Simulation summary

AlCuTi in #156, with the lattice vectors of NiCuAl by PBEsol -> near-Fermi-level density of states (DOS, window half-width ≈ 0.2 eV) 0.521 states/eV per atom, avg. Fermi velocity vF 2.461 10⁵ m/s
D022 NbAl3 in I4/mmm, +2% uniaxial strain along [110] by r2SCAN -> near-Fermi-level density of states (DOS, window half-width ≈ 0.2 eV) 0.117 states/eV per atom, Drude plasma energy ħω_p averaged over directions 1.534 eV, bulk resistivity × MFP, directional mean 79.22 10⁻¹⁶ Ω m², energy difference ΔE with respect to the unstrained lattice 5.961 meV per atom, applied uniaxial stress (σ > 0 for tension) 5.899 GPa